First-principles data

Task: estimate the LAK on r²SCAN geometries result for Si3Ge (P-4m2) with Bi on 1.56% of the Ge sites (1.9×10²⁰ cm⁻³) (ordered alloy, periodic array of neutral dopants, at the undoped r2SCAN lattice, no spin-orbit coupling) (remark: not checked against measurements).
Answer: E$_{F}$ relative to the CB edge (undoped host, rigid bands, equal number of added electrons) 0.202 eV and rigid-band density of states at the Fermi level of the undoped host at the same electron concentration 2.4e+21 per eV per cm³

Q: What does PBEsol on rescaled r²SCAN geometries give for H bound to the Ta vacancy in tantalum nitride Ta$_{4}$N$_{5}$ (No. 87) (hydrogen with 1 N in its first coordination shell) (remark: not checked against measurements)?
A: The binding energy of interstitial hydrogen to the vacancy excluding ZPE (positive for attraction) is 1.12 eV and the E$_{b}$(H–vacancy) for interstitial H (positive = bound, incl. r²SCAN ZPE) is 1.14 eV.